Computed values

1. pristine TiN(100), C atom (bonded to 3 H and N; one of 8 alike) of intact adsorbed Sn(NMe2)4, coverage 0.86 per nm²: PBEsol ΔSCF on r2SCAN+rVV10 geometries (remark: its lab check passed, but had no case like this; at best metastable, as a reacted form is lower; the hole is probably overscreened in this small cell) C 1s binding energy (referenced to the Fermi level, calibrated to one measured line) 286.52 eV
2. bare AlN(10-10), C atom (in C2H6N; bonded to 3 H and N; C-N 1.43 Å) of reacted ZrCp(NMe2)3 (split into C9H17N2Zr (on Al and N) and C2H6N (on Al)), coverage 0.59 per nm²: HSE06 ΔSCF on r2SCAN+rVV10 geometries (remark: its lab check passed, but had no case like this; other products may be lower) C 1s BE (vs. E_vac of the adsorbate-free surface, one-point calibration to experiment) 290.59 eV
3. OH-terminated m-HfO2(-111) (terminal OH: 2.3 nm⁻², bridging OH: 2.3 nm⁻²), C atom (in C9H17N2Zr; bonded to 3 H and N; one of 4 alike) of the adsorbed product of the step O-H* + ZrCp(NMe2)3 → O-Zr(C5H5)(NMe2)2* + HNMe2, coverage 0.76 per nm²: HSE06 ΔSCF on r2SCAN+rVV10 geometries (remark: its lab check passed, but had no case like this; the product may have lower forms) C 1s BE (vs. E_vac of the adsorbate-free surface, one-point calibration to experiment) 290.29 eV
4. bare θ-TaN(0001), ending in Ta, C atom (in C2H6Si; bonded to 3 H and Si, and to Ta of the surface) of reacted SiMe3Cl (split into C2H6Si (on Ta), CH3 (on Ta) and Cl (on Ta)), coverage 1.12 per nm²: RPBE ΔSCF on r2SCAN+rVV10 geometries (remark: its lab check passed, but had no case like this; the surface is metastable, as it has a lower form; other products may be lower) C 1s binding energy (referenced to the Fermi level, calibrated to one measured line) 283.86 eV
5. bare Ta(110) slab, C atom (in C10H8Mg; bonded to H and 2 C, and to 3 Ta of the surface) of reacted MgCp2 (split into C10H8Mg (on Ta) and 2 × H (on Ta)), coverage 0.81 per nm²: PBEsol ΔSCF on r2SCAN+rVV10 geometries (remark: its lab check passed, but had no case like this; other products may be lower) C 1s binding energy (referenced to the Fermi level, calibrated to one measured line) 284.81 eV
6. clean Si(111)(2×2), adatom–rest-atom model, C atom (bonded to 2 C and N) of intact adsorbed aniline, coverage 0.65 per nm²: r2SCAN ΔSCF on r2SCAN+rVV10 geometries (remark: the real surface's full reconstruction is left out) C 1s BE (vs. E_vac of the adsorbate-free surface, one-point calibration to experiment) 290.10 eV
7. InGaZnO4 (amorphous, 6.9 surface OH per nm²), C atom (in C12H29N3Ta; bonded to N and 3 C) of the adsorbed product of the step O-H* + Ta(NtBu)(NEt2)3 → O-Ta(NtBu)(NEt2)2* + HNEt2, coverage 0.86 per nm²: HSE06 ΔSCF on r2SCAN+rVV10 geometries (remark: its lab check passed, but had no case like this; one small patch, and a learned potential made the glass; the surface is metastable, as it has a lower form; the product may have lower forms) C 1s BE (vs. E_vac of the adsorbate-free surface, one-point calibration to experiment) 290.41 eV
8. hydroxylated wurtzite ZnO(0001) with a bridging OH density of 5.6 × 10¹⁴ cm⁻², C atom (in C10H14InO4; bonded to H and 2 C; one of 2 alike) of the adsorbed product of the step O-H* + In(acac)3 → O-In(acac)2* + Hacac, coverage 0.92 per nm²: r2SCAN ΔSCF on r2SCAN+rVV10 geometries (remark: its lab check passed, but had no case like this; the slab has an unscreened polarization field; the slab's own field lowers the top's lines by roughly 0.2 eV against the substrate's; the product may have lower forms) C 1s BE (vs. E_vac of the adsorbate-free surface, one-point calibration to experiment) 287.92 eV
9. bare Pd(111), C atom (in C5MoO5; bonded to O, and to 3 Pd of the surface) of reacted Mo(CO)6 (split into C5MoO5 (on Pd) and CO (on Pd)), coverage 0.95 per nm²: RPBE ΔSCF on r2SCAN+rVV10 geometries (remark: its lab check passed, but had no case like this; other products may be lower) C 1s binding energy (referenced to the Fermi level, calibrated to one measured line) 285.56 eV
10. pristine anatase TiO2(101), C atom (bonded to 2 H, C and Al; one of 2 alike) of intact adsorbed AlEt3, coverage 0.86 per nm²: r2SCAN ΔSCF on r2SCAN+rVV10 geometries (remark: its lab check passed, but had no case like this; at best metastable, as a reacted form is lower) C 1s BE (vs. E_vac of the adsorbate-free surface, one-point calibration to experiment) 288.12 eV
11. β-Si3N4 (0001) facet functionalized with NH2 at 6.0/nm² and NH at 6.0/nm², C atom (in C4H13N2Si; bonded to 3 H and C; one of 3 alike) of the adsorbed product of the step N-SiH2(NHtBu)* + NH2 → N-SiH(NH2)(NHtBu)* + H (earlier: SiH2(NHtBu)2 binds at N-H and loses NHtBu as tBuNH2), coverage 0.67 per nm²: r2SCAN ΔSCF on r2SCAN+rVV10 geometries (remark: its lab check passed, but had no case like this; the product may have lower forms) C 1s BE (vs. E_vac of the adsorbate-free surface, one-point calibration to experiment) 289.10 eV
12. Mo(110) surface with a 1/2 ML (2×1) oxygen overlayer in threefold sites, C atom (in C6H14N; bonded to H, N and 2 C; C-N 1.50 Å, C-C 1.53 Å) of the adsorbed product of the step SiH3(NiPr2) → SiH3* + NiPr2*, coverage 0.89 per nm²: RPBE ΔSCF on r2SCAN+rVV10 geometries (remark: its lab check passed, but had no case like this; the product may have lower forms) C 1s binding energy (referenced to the Fermi level, calibrated to one measured line) 285.11 eV
13. dimer-reconstructed Si0.5Ge0.5(100) bearing OH on Si and H on Ge in all dimers, in an alternating left-right pattern along the row, C atom (in C2H5; bonded to 2 H and C, and to Si of the surface) of reacted ZnEt2 (split into C2H5Zn (on Ge and O) and C2H5 (on Si)), coverage 0.82 per nm²: HSE06 ΔSCF on r2SCAN+rVV10 geometries (remark: its lab check passed, but had no case like this; one random arrangement of the alloy; other products may be lower) C 1s BE (vs. E_vac of the adsorbate-free surface, one-point calibration to experiment) 288.48 eV
14. bare Cu(100) slab, C atom (bonded to H and 2 O) of intact adsorbed HCOOH, coverage 0.99 per nm²: PBEsol ΔSCF on r2SCAN+rVV10 geometries C 1s binding energy (referenced to the Fermi level, calibrated to one measured line) 287.52 eV
15. bare Ir(111) slab, C atom (bonded to 3 H and C; one of 9 alike) of intact adsorbed Ta(NtBu)(NEt2)3, coverage 0.63 per nm²: PBEsol ΔSCF on r2SCAN+rVV10 geometries (remark: its lab check passed, but had no case like this; a charge-transfer final state, so the main line may lie higher) C 1s binding energy (referenced to the Fermi level, calibrated to one measured line) 284.74 eV
16. pristine Cu2O(111), C atom (bonded to O and Mo, and to Cu of the surface) of intact adsorbed Mo(CO)6, coverage 0.81 per nm²: r2SCAN ΔSCF on r2SCAN+rVV10 geometries (remark: its lab check passed, but had no case like this; another termination may be more stable; the surface is metastable, as it has a lower form; partly dissociated, with a bond stretched by over 18%; includes a rearrangement of the slab; a bond of the surface opens; less sure, as electrons probably drifted into a level that the hole pulls down) C 1s BE (vs. E_vac of the adsorbate-free surface, one-point calibration to experiment) 291.51 eV